DFT results

r²SCAN+U predicts that the (100) surface of MnCr2O4 [Fd-3m] (another cut) (remark: may be polar) has an E_surf of 2.03 J m-2.
DFT (r2SCAN) predicts that the (210) surface of CaNbO3 [Pnma] has an E_surf of 1.41 J m-2.
DFT (r2SCAN) predicts that the AuIn17S36Sb6(111) surface [Pm, No. 6] (remark: perhaps lowered by a distortion) has an E_surf of 0.26 J m-2.
DFT (r2SCAN) predicts that the N3O3Rb2Zr4(0001) surface [P3m1, No. 156] has an E_surf of 0.22 J m-2.
r²SCAN+rVV10 predicts that the CdO2Rb2(211) surface [Pbcn, No. 60] has an E_surf of 0.50 J m-2.
DFT (r2SCAN) gives the Al3O7P(100) surface [C2, No. 5] an E_surf of 0.96 J m-2.
DFT (r2SCAN) predicts that the Ir8SiTa2(113) surface [P4/mmm, No. 123] has an E_surf of 2.73 J m-2.
DFT (r2SCAN) gives the NiPtW(001) surface [Pnma, No. 62] (treated as non-magnetic) an E_surf of 2.63 J m-2.
r²SCAN+rVV10 gives the Cl2Sn(02-21) surface [P-3m1, No. 164] an E_surf of 0.12 J m-2.
DFT (r2SCAN) predicts that the (001) surface of V5B12 [C2/m] has an E_surf of 1.62 J m-2.
DFT (r2SCAN) gives the GeSc2Te(010) surface [Cmcm, No. 63] an E_surf of 0.14 J m-2.
DFT (r2SCAN) gives the (110) surface of Y2O2(CO3) [Cmcm] an E_surf of 0.66 J m-2.
DFT (r2SCAN) gives the (111) surface of Y2Be2SiO7 [P-421m] (remark: may be polar) an E_surf of 1.64 J m-2.
DFT (r2SCAN) predicts that the (100) surface of Cd2SnGeN4 [I-4] has an E_surf of 2.08 J m-2.
DFT (r2SCAN) gives the (110) surface of monoclinic BaCO3 [P21/m] an E_surf of 0.36 J m-2.
r²SCAN+rVV10 predicts that the O24Ra7Ti8(100) surface [Pm-3m, No. 221] has an E_surf of 0.93 J m-2.
DFT (r2SCAN) predicts that the AcO4Ta(010) surface [P21/c, No. 14] has an E_surf of 0.60 J m-2.
r²SCAN+rVV10 gives the Mg2O5Sc2(0001) surface [R-3m, No. 166] an E_surf of 0.20 J m-2.
r²SCAN+U+rVV10 predicts that the (001) surface of LiCrF6 [P-1] has an E_surf of 0.14 J m-2.
r²SCAN+U gives the N2NiO6(110) surface [I41/a, No. 88] an E_surf of 0.29 J m-2.
DFT (r2SCAN) gives the Fe9Ga(110) surface [P4/m, No. 83] an E_surf of 2.31 J m-2.
DFT (r2SCAN) predicts that the In17Li3N18(100) surface [Cm, No. 8] has an E_surf of 1.36 J m-2.
r²SCAN+rVV10 predicts that the OSiYb3(100) surface [Pnma, No. 62] has an E_surf of 1.06 J m-2.
DFT (r2SCAN) predicts that the (011) surface of Ba31CaTi7SiN32 [P1] (remark: perhaps lowered by a distortion) has an E_surf of 0.64 J m-2.
DFT (r2SCAN) predicts that the C15 HfW2(211) surface has an E_surf of 3.36 J m-2.
DFT (r2SCAN) gives the (010) surface of HoPt [Cmcm] an E_surf of 1.17 J m-2.
DFT (r2SCAN) gives the AgAsNa4Se(101) surface [Imma, No. 74] an E_surf of 0.41 J m-2.
r²SCAN+rVV10 predicts that the As4BrC12F31N12(011) surface [P1, No. 1] has an E_surf of 0.11 J m-2.
DFT (r2SCAN) gives the GeI2Sr3(021) surface [C2/m, No. 12] an E_surf of 0.38 J m-2.
r²SCAN+rVV10 predicts that the (001) surface of Si2O3Se [Cm] (remark: may be polar) has an E_surf of 0.86 J m-2.
r²SCAN+rVV10 gives the Al2As4HgSi(110) surface [I-4, No. 82] (remark: may be polar) an E_surf of 0.84 J m-2.
DFT (r2SCAN) gives the C10Hf5Nb3Sc2(401) surface [C2/m, No. 12] an E_surf of 2.12 J m-2.